Crystal, Space group, Case, Functional, Theoretical band gap [eV]
NiAu2Zn, #99, "(110) face, thickness t = 6.0 Å", HSE06 hybrid DFT, 0.00